DFT results

Ga2AlAs3 in P-4m2, P-4m2 order with 22% unlike pairs / DFT-HSE06 (remark: doubtful: it includes the strain energy of another functional's geometry) / energy relative to the P4̄m2 ordering with 44% unlike pairs: -0.837 meV per atom